Calculated properties

TeSe2 (C2), at 2 GPa | r2SCAN+D3(BJ) | relative change in volume ΔV/V_0 -8.452 %
Sc₂Ag₃ (No. 139), at p = 10 GPa | r2SCAN | relative change in volume ΔV/V_0 -8.364 %